Mn2Co3Si (Cmmm), -1.5% isotropic strain within the (001) plane; PBEsol+DMFT; largest screened d-shell local moment in the paramagnetic phase: 3.370 μ_B; largest equal-time local magnetic moment of any d shell: 3.565 μ_B